compound	case	method	result
prereaction complex for the ligand exchange RhCl3(g) + GeH4(g) → RhHCl2(g) + GeH3Cl(g)	spin multiplicity 1	ωB97X-D3(BJ)	Ge–Cl distance (bond formed in the reaction) 3.15 angstrom; bond order (Mayer) of the Ge–Cl bond formed on going from reactants to products 0.03
product complex of the vapor-phase ligand redistribution HfCl4 + GeH4 → HfHCl3 + GeH3Cl	spin multiplicity 1	ωB97X-D3(BJ)	Ge–Cl distance (bond formed in the reaction) 2.21 angstrom; bond order (Mayer) of the Ge–Cl bond formed on going from reactants to products 0.82
the transition state of the gas-phase ligand exchange RhCl3 + GeH4 → RhHCl2 + GeH3Cl	triplet path	ωB97X-D3(BJ)	length of the forming Ge–Cl bond 2.57 angstrom; forming-bond Ge-Cl Mayer BO 0.36
product-side complex in the gas-phase protolytic ligand exchange GeCl2(NH2)2 + NH3 → GeCl(NH2)3 + HCl	spin multiplicity 1	ωB97X-D3(BJ)	r_Ge–Cl (bond cleaved in the reaction) 3.54 angstrom; MBO of the Ge–Cl bond that breaks in the reaction 0.08; r_H–N (bond cleaved in the reaction) 1.69 angstrom; MBO of the H–N bond that breaks in the reaction 0.13; Ge–N distance (bond formed in the reaction) 1.84 angstrom; bond order (Mayer) of the Ge–N bond formed on going from reactants to products 1.01